Crystal	Case	Method	Remark	C_Q(⁶⁷Zn) [MHz]	Asymmetry parameter of the nuclear quadrupole interaction
amorphous InZnO_x (In/Zn = 1/5)	Zn atom (neighbours O at 1.97, 1.98 and 2.01 Å; H at 1.64 Å; nearest metal Zn at 2.93 Å; 1.64 Å from the defect) at an O vacancy holding one H (charge -1; as H on metal; the missing O was bonded to 2 In and 2 Zn; nearest metals Zn at 1.8 Å, Zn at 2.0 Å, In at 2.3 Å, In at 2.7 Å and Zn at 3.4 Å)	HSE06 on r2SCAN geometries	such values missed their lab check; a learned potential made the glass; it may ionize in a larger cell; metals trap two of the electrons, and in HSE06 such forms are almost never as stable as charge +1	-9.3	0.35
amorphous GaZnO_x (Ga/Zn = 1/5)	Zn atom (neighbours O at 1.91, 1.98, 2.01 and 2.10 Å; nearest metal Zn at 2.71 Å; 2.88 Å from the defect) at interstitial H (charge +1; as a hydroxyl; nearest metals Zn at 2.4 Å, Zn at 2.5 Å, Zn at 2.5 Å, Zn at 2.6 Å and Zn at 2.8 Å)	r2SCAN meta-GGA	such values missed their lab check; a learned potential made the glass; includes a lasting rearrangement of the glass	-23.3	0.47
amorphous InZnO_x (In/Zn = 1/2)	Zn atom (bonded to 4 O at 1.95 to 1.99 Å), non-defective cell, melt-quench realization 4	r2SCAN meta-GGA	such values missed their lab check; a learned potential made the glass	7.9	0.44